Simulation summary

compound	symmetry	functional	result	experiment
BH₄Na	Cmc2₁	PBE	density 0.98 g/cm^3; decomposition energy ΔEd (compound minus competing phases) 7 meV/atom; atomisation energy per atom 3.06 eV/atom	BH4Na (face-centred cubic, Fm-3m): density 1.074 g/cm³
IrNa₂O₆Ru	R3̄	r²SCAN+rVV10	density 5.93 g/cm^3; decomposition energy ΔEd (compound minus competing phases) 29 meV/atom; atomisation energy per atom 4.68 eV/atom	-
CsH₄In	I4̄2m	r²SCAN	density 2.81 g/cm^3; decomposition energy ΔEd (compound minus competing phases) 46 meV/atom; atomisation energy per atom 2.20 eV/atom	-
half-Heusler LaPtBi	F-43m	r²SCAN	density 10.80 g/cm^3; decomposition energy ΔEd (compound minus competing phases) -72 meV/atom; atomisation energy per atom 5.13 eV/atom; total density of states (TDOS) at EF 0.006 per eV per atom	-
HgO₂Sr	R3̄m	PBE	density 6.36 g/cm^3; decomposition energy ΔEd (compound minus competing phases) -195 meV/atom; atomisation energy per atom 3.72 eV/atom	-
CeNiAs	P63/mmc	r²SCAN	density 7.75 g/cm^3; decomposition energy ΔEd (compound minus competing phases) 30 meV/atom; atomisation energy per atom 4.97 eV/atom; total density of states (TDOS) at EF 0.62 per eV per atom	-
TiAs2O7	C2/c	r²SCAN	density 4.07 g/cm^3; decomposition energy ΔEd (compound minus competing phases) -47 meV/atom; atomisation energy per atom 4.92 eV/atom	-
AlLi₃O₅Si	Pna2₁	r²SCAN	density 2.63 g/cm^3; decomposition energy ΔEd (compound minus competing phases) -9 meV/atom; atomisation energy per atom 5.56 eV/atom	-